Simulation summary

mBEEF predicts that a (100)-oriented surface of tetragonal ordered In0.8Ga0.2As0.8Sb0.2 (I-4m2, #119) (8.6 Å film) has a calculated band gap of 0.80 eV.

optPBE-vdW gives a (001)-oriented surface of orthorhombic Nb6Mo5Al (Immm, #71) (20.3 Å film) (remark: doubtful: it includes the strain energy of another functional's geometry) a surface energy of 2.71 J/m2.

MACE-MPA-0 (machine-learned potential) predicts that a (110)-oriented surface of tetragonal ordered Sr1.5Ca0.5Zn (P4mm, #99) (8.1 Å film) has a surface energy of 0.42 J/m2.

PBEsol gives a (10-10)-oriented surface of hexagonal Zr3Ru2NiGa3 (P-62m, #189) (12.3 Å film) a work function of 4.07 eV.

r²SCAN+SOC predicts that In substituting for Y in LaYSeS (R3m) (1 in 7) has a substitution energy of 3.30 eV.

r2SCAN predicts that the Se_S defect (next to 1 Ag and 3 Ni) in rhombohedral Ni6AgS8 (R-3, #148) (1 in 16) has a substitution energy of 0.31 eV.

r2SCAN gives the Lu_Y defect in tetragonal Y2ScGa2 (P4/mbm, #127) (1 in 12) a density of states within about 0.4 eV of the Fermi level of 0.868 states/eV per atom.

PBEsol gives the neutral V_Sr defect in tetragonal SrRhAuGa2 (P4/nmm, #129) (30-atom cell) a density of states within about 0.4 eV of the Fermi level of 0.412 states/eV per atom.

PBEsol gives a (0001)-oriented surface of hexagonal molybdenum digermanide (MoGe2) (P6222, #180) (6.7 Å film) a work function of 4.41 eV.

HSEsol predicts that a (110)-oriented surface of cubic HfIrCoIn (F-43m, #216) (6.7 Å film) (remark: doubtful) has a work function of 4.43 eV.

HSE06 gives a (10-10)-oriented surface of hexagonal Zr6SnBi2 (P-62m, #189) (20.0 Å film) a density of states within about 0.2 eV of the Fermi level of 0.506 states/eV per atom.

HSE06 predicts that a (100)-oriented surface of tetragonal YZrAs (I4/mmm, #139) (6.1 Å film) has a calculated band gap of 0.00 eV.

LDA gives the Ge_Ga defect (site 3 of 4) in orthorhombic ordered GaAs0.5Sb0.5 (Pmn21, #31) (1 in 16) (remark: doubtful: it includes the strain energy of another functional's geometry) a substitution energy of 1.11 eV.

HSE06 predicts that a (11-20)-oriented surface of trigonal ordered Cd0.25Zn0.75S0.5Te0.5 (P3m1, #156) (10.3 Å film) has an electron affinity of 3.52 eV.

PBEsol predicts that a (100)-oriented surface of tetragonal Ti2Pt2Pd (P4/mbm, #127) (14.6 Å film) has a density of states within about 0.2 eV of the Fermi level of 0.916 states/eV per atom.

HSE06 gives the (110) surface of Ru3CoNiAl5 (P4mm) (8.3 Å film) a density of states within about 0.2 eV of the Fermi level of 0.370 states/eV per atom.